First-principles data

| Crystal | Space group | Case | Theory | Remark | Result |
|---|---|---|---|---|---|
| CuAu-type InMg | - | - | DFT-r2SCAN | - | resistivity temperature coefficient α at room temperature 0.35 % per K; electrical resistivity at 77 K 1.1 μΩ·cm; 8 nm wire resistivity at room temperature along the best of three axes 11 μΩ·cm; current-weighted carrier mean free path ℓ (300 K) 16 nm; Drude momentum relaxation time at room temperature 9.8 fs; electronic heat conductivity λe at room temperature by the Wiedemann–Franz–Lorenz law 140 W/(m K) |
| AlYSe3 | Pm | at a temperature of 600 K | r2SCAN+rVV10 | - | median speed of the phonons responsible for heat conduction along the hardest heat-flow direction 1.1 km s⁻¹; median lifetime of the phonons responsible for heat conduction along the hardest heat-flow direction 8.0 ps |
| ordered Mg0.5Hg0.5O | C2/c | at a temperature of 600 K | DFT-r2SCAN | - | median free path of the heat carriers 12 nm; median heat-carrier speed 2.6 km s⁻¹; median lifetime of heat-carrying phonons 5.6 ps |
| NbFeSr4O8 | Cmmm | - | r2SCAN+U | - | mean force-constant self-term for Sr 108 N/m; mean force-constant self-term for Fe 255 N/m; mean force-constant self-term for Nb 500 N/m; mean force-constant self-term for O 162 N/m |
| Ag2S2O7 | P-1 | holes | r2SCAN + spin-orbit coupling | The holes are so heavy that they may hop rather than move in bands, which the calculation assumes | Seebeck coefficient at 900 K and a carrier concentration of 1e+18 cm⁻³ 842 uV/K; Seebeck coefficient at 900 K and a carrier concentration of 1e+19 cm⁻³ 643 uV/K; Seebeck coefficient at 900 K and a carrier concentration of 1e+20 cm⁻³ 445 uV/K; Seebeck coefficient at 900 K and a carrier concentration of 1e+21 cm⁻³ 246 uV/K |
| CuAs2O4 | P42/mbc | at 300 K | DFT-r2SCAN | - | median free path of the heat carriers 3.5 nm; median heat-carrier speed 2.3 km s⁻¹; median lifetime of heat-carrying phonons 1.3 ps |
| Al2Zn3SeS5 | R3 | at a temperature of 300 K | DFT-r2SCAN | - | phonon frequency below which 50% of the heat is carried for a grain size of 100 nm 57 cm⁻¹; phonon frequency below which 90% of the heat is carried for a grain size of 100 nm 127 cm⁻¹ |
| ordered Sr0.75Ca0.25Te | Cmmm | electron transport | r2SCAN + spin-orbit coupling | - | Seebeck coefficient at 600 K and a carrier concentration of 1e+18 cm⁻³ -574 uV/K; Seebeck coefficient at 600 K and a carrier concentration of 1e+19 cm⁻³ -377 uV/K; Seebeck coefficient at 600 K and a carrier concentration of 1e+20 cm⁻³ -189 uV/K; Seebeck coefficient at 600 K and a carrier concentration of 1e+21 cm⁻³ -58 uV/K |